Computed values

rhombohedral Li2PbNpO6 in R3 / r²SCAN / hull distance: 45 meV per atom / cohesion energy: 4.93 eV per atom / volumetric mass density: 7.66 g/cm³ / DFT+SOC formation energy: -2.194 eV per atom